zinc-blende hafnium(IV) carbide / AM05 / theoretical smallest direct gap 0.195 eV
skutterudite iridium triphosphide / WC (remark: doubtful: the gap is so narrow that the bands may be crossed or inverted) / theoretical smallest direct gap 0.376 eV
alpha-GaAsO4 [P3121], -3% biaxial strain in the (11-20) plane / LDA / theoretical smallest direct gap 2.949 eV
PbZnSSe [#156], +0.75% uniaxial strain along [1-100] / PBE0@PBE (remark: doubtful: the step to a band edge, which was taken from another method's bands, may not hold here) / theoretical smallest direct gap 1.057 eV
SiSSe [#156] / PBE+D3(BJ) / theoretical smallest direct gap 1.445 eV
LuGa2AlO6 (lutetium gallium aluminum oxide) [#146] / MS2 / theoretical smallest direct gap 3.813 eV
GaAl2PAs2 [P3m1], +1.5% uniaxial strain along [0001], other dimensions held / PBE / theoretical smallest direct gap 1.152 eV
BeZnSnGeP4 [I-4] / HSE06@PBE / theoretical smallest direct gap 1.893 eV
InBN2 [#160] / PBE / theoretical smallest direct gap 0.386 eV
In4Ga4SSe7 [#156], -0.75% biaxial strain in the (0001) plane / rSCAN / theoretical smallest direct gap 1.070 eV
ordered RbCl0.5I0.5 [#166] / r2SCAN / theoretical smallest direct gap 4.340 eV
LiSbTi2S6 [#146], +1.5% uniaxial strain along [0001], other dimensions held / PBE0 / theoretical smallest direct gap 1.985 eV
K2SeBr6 [Fm-3m], +2% uniaxial strain along [111] / GLLB-SC / theoretical smallest direct gap 3.267 eV
BaSrZr2O6 [P4/mmm], +1.5% biaxial strain in the (001) plane / HSE06@PBE / theoretical smallest direct gap 5.327 eV
ordered Sc0.8In0.2N [#166], -3% biaxial strain in the (0001) plane, other dimensions held / PBE / theoretical smallest direct gap 1.223 eV
In2GaAlN4 (indium gallium aluminum nitride) [#156], -1.6% biaxial strain in the (0001) plane / HSE06@PBE / theoretical smallest direct gap 1.459 eV
GeSi2N4 [#6], -1.2% biaxial strain in the (100) plane / revPBE / theoretical smallest direct gap 3.919 eV
ordered In0.5Al0.5N [#156] / GW (G₀W₀@PBE) / theoretical smallest direct gap 1.380 eV [experimental value: In0.5Al0.5N (alloy, wurtzite, P63mc): optical gap 2.56 eV (film, sputtered on sapphire, degenerate n-type 10^20-10^21 cm-3, Burstein-Moss shifted)]
ordered Mo0.5W0.5Te2 [#12], -1% uniaxial strain along [010] / optB88-vdW / theoretical smallest direct gap 0.942 eV
RbNbO3 [Amm2], on the lattice of KNbO3 / PBE0 / theoretical smallest direct gap 4.688 eV
orthorhombic BaI2 [Pnma], +4.5% biaxial strain in the (001) plane, other dimensions held / PBE / theoretical smallest direct gap 3.632 eV
zinc-blende Si0.5Ge0.5 [#216], +2% uniaxial strain along [111] / HSE06 / theoretical smallest direct gap 2.252 eV
ordered Ge0.25Si0.75O2 [#143], -1% biaxial strain in the (0001) plane / PBE0@PBE / theoretical smallest direct gap 7.592 eV
Cd2SeTe [P-4m2] / PBE / theoretical smallest direct gap 0.373 eV